## TaCu in Cmme, on the lattice of TaAu
MACE-MPA-0 (machine-learned potential) results
incompressibility: 48 GPa

## EuAgAl3 in I4mm
PBEsol results
incompressibility: 72 GPa